Calculated properties

Calculations on Sc2FeIr5B2 (P4/mbm) with r2SCAN yield a crystal density of 14.11 g/cm3, a ΔE vs. competing phases of -40 meV/atom, a cohesive energy E_c of 6.89 eV/atom and a total DOS at the Fermi energy of 0.24 per eV per atom.
With r2SCAN, we obtain for cobalt gallium germanide (Co7Ga6Ge2) (R-3m) a crystal density of 8.82 g/cm3, a ΔE vs. competing phases of 39 meV/atom, a cohesive energy E_c of 3.99 eV/atom and a total DOS at the Fermi energy of 0.33 per eV per atom.
With r2SCAN, we obtain for LuZrBi (I4/mmm) a crystal density of 10.28 g/cm3, a cohesive energy E_c of 4.66 eV/atom and a total DOS at the Fermi energy of 0.89 per eV per atom.
With r2SCAN, we obtain for lithium platinum arsenide (Li4PtAs2) (Pnnm) a crystal density of 5.41 g/cm3 and a cohesive energy E_c of 3.13 eV/atom.
Calculations on Ba2MnPtO6 (P-6m2) with r²SCAN+U yield a crystal density of 7.11 g/cm3 and a ΔE vs. competing phases of 19 meV/atom.
With r2SCAN, we obtain for HfTeSe (P3m1) a crystal density of 7.21 g/cm3, a ΔE vs. competing phases of 8 meV/atom and a cohesive energy E_c of 4.99 eV/atom.
Calculations on calcium chromium fluoride (CaCrF6) (R-3) with r²SCAN+U yield a crystal density of 3.00 g/cm3 and a ΔE vs. competing phases of -20 meV/atom.
Calculations on SmNiO3 (Pnma) with PBE yield a crystal density of 7.65 g/cm3, a ΔE vs. competing phases of -38 meV/atom and a total DOS at the Fermi energy of 0.22 per eV per atom.
Calculations on Ca2Pt3Sn (P6/mmm) with r2SCAN yield a crystal density of 9.63 g/cm3, a cohesive energy E_c of 4.84 eV/atom and a total DOS at the Fermi energy of 0.80 per eV per atom.
Calculations on lanthanum iron aluminum oxide (La2FeAlO6) (P21/c) with r²SCAN+U yield a crystal density of 6.55 g/cm3 and a ΔE vs. competing phases of 20 meV/atom.
Calculations on Hg3(BO3)2 (C2/m) with PBEsol yield a crystal density of 7.58 g/cm3.
Measurements on Sb2Te3 (trigonal, R-3m) find a density of 6.505 g/cm³. Calculations on Sb2Te3 (I4/m) with r²SCAN+D4 yield a crystal density of 6.61 g/cm3, a ΔE vs. competing phases of 154 meV/atom and a total DOS at the Fermi energy of 0.52 per eV per atom.